Hf2Pt9Sb in P4/mmm, Sc atom occupying a Hf lattice site, 1 in 4 | r2SCAN | lattice constant a 4.005 Å | lattice constant c 12.14 Å | mean distance from the doped site to its 12 nearest neighbours 2.828 Å | change in volume per atom -0.463 %
VNbW2O10 in P4mm | r2SCAN+rVV10 | largest spin moment on one atom 0.678 μB